A surface Zn atom (bonded to 4 O, and to F of the adsorbate; 1.3 Å below the adsorbate-free surface's top heavy atom) beside reacted F2 (split into F (on Ga and Zn) and F (on Ga)) on InGaZnO4 (amorphous, 6.9 surface OH per nm²) (coverage = 0.86/nm2) was studied in r²SCAN ΔSCF on r²SCAN+rVV10 geometries (remark: its lab check passed, but had no case like this; one small patch, and a learned potential made the glass; the surface is metastable, as it has a lower form; its calibration, in a metal, may not carry over; other products may be lower), where its BE(Zn 2p3/2) relative to E_vac of the surface prior to adsorption (single-line experimental calibration) equals 1026.19 eV.